Computed values

With r2SCAN meta-GGA, we obtain for La2ScIn [P21/m] a resistivity times mean free path along worst axis of 72.4 ×10⁻¹⁶ Ω m².
Calculations on Sr2Ru2Ga2C [C2/m] with r2SCAN meta-GGA yield a bulk modulus of 49 GPa.
With r²SCAN+rVV10, we obtain for TlZnSnBr5 [C2/c] a band centre from the valence band top (filled shells, Sn 5s) of -5.05 eV, an electrons per atom (filled shells, Sn 5p) of 1.4, an electrons per atom (filled shells, Br 4p) of 5.5 and a band centre from the valence band top (filled shells, Br 4p) of -2.47 eV.
Calculations on Cs3Rb4NaCl8 [R-3m] with r²SCAN+rVV10 yield a nearest neighbours (Na–Cl) of 3.13 Å, a nearest neighbours (Rb–Cl) of 3.23 Å and a nearest neighbours (Cs–Cl) of 3.38 Å.
With r2SCAN meta-GGA, we obtain for Y2VPt9 [P4/mmm] a sizes of spin moments (with spin-orbit coupling, V) of 1.33 μB.
Calculations on SrCa2Ga [Cmcm] with r2SCAN meta-GGA yield a nearest neighbours (Ca–Ga) of 3.07 Å and a nearest neighbours (Sr–Ga) of 3.30 Å.
With r2SCAN meta-GGA, we obtain for VCrIrAl [F-43m] a magnetic moment of 0.25 μB per atom.
With r2SCAN meta-GGA, we obtain for CaAg2In2 [P4/nmm] a density of 6.70 g/cm³.
With r2SCAN meta-GGA, we obtain for La5Ag4 [C2/m] an elastic constant (C11) of 52.0 GPa, an elastic constant (C12) of 37.1 GPa, an elastic constant (C13) of 42.8 GPa, an elastic constant (C22) of 57.6 GPa, an elastic constant (C23) of 36.9 GPa and an elastic constant (C33) of 57.0 GPa.
With r2SCAN meta-GGA, we obtain for K3Au5In [Imma] an electrons per atom (filled shells, K 3p) of 6.0, a band centre from the Fermi level (filled shells, K 3p) of -15.05 eV, an electrons per atom (filled shells, Au 5d) of 9.8, a band centre from the Fermi level (filled shells, Au 5d) of -4.18 eV, an electrons per atom (filled shells, In 5s) of 1.3 and a band centre from the Fermi level (filled shells, In 5s) of -5.39 eV.
With r2SCAN meta-GGA, we obtain for Ca2CuSi [Amm2] a formation energy of -0.36 eV per atom.
Calculations on Cs2CO3 [Pnma] with r2SCAN meta-GGA yield a mean Bader charge (Cs) of 0.88 e, a mean Bader charge (C) of 2.29 e and a mean Bader charge (O) of -1.35 e.